[r²SCAN] MgRh₂Se₄ (magnesium rhodium selenide) [Fd3̄m]: bulk over shear modulus = 2.80, longitudinal sound speed = 4.64 km/s, transverse sound speed = 2.28 km/s, mean sound speed = 2.56 km/s, Debye temperature = 275 K, minimum lattice thermal conductivity = 0.66 W/(m K)
[r2SCAN+U] ZnCrAsO₆ [P4₂nm]: net moment = 0.1 μB/atom